Simulation summary

Q: What does PBEsol give for monoclinic YSc3Ge4 (Cm, no. 8)?
A: The longitudinal sound speed in the polycrystalline material is 5.668 km s⁻¹, the transverse elastic wave velocity in the polycrystal is 3.338 km s⁻¹ and the θD from the mean sound velocity is 409.1 K.

Q: What does PET-OMat-S+D3(BJ) (machine-learned potential) give for CsKTe (F-43m)?
A: The longitudinal sound speed in the polycrystalline material is 2.374 km s⁻¹, the transverse elastic wave velocity in the polycrystal is 1.140 km s⁻¹ and the θD from the mean sound velocity is 102.5 K.